First-principles data

| Formula | Symmetry | Case | Theory | Remark | Emission FWHM at 0 K for electron capture in charge state 0 [eV] | Free-to-bound emission linewidth at 0 K (hole capture in charge state -1) [eV] |
|---|---|---|---|---|---|---|
| wurtzite GaN | P63mc | Al on Ga's site next to a vacancy of Ga, net spin 3 μB at charge 0 and 2 μB at charge -1 | HSE06 hybrid DFT | the spin is unsure; such values missed their lab check | 0.30 | 0.35 |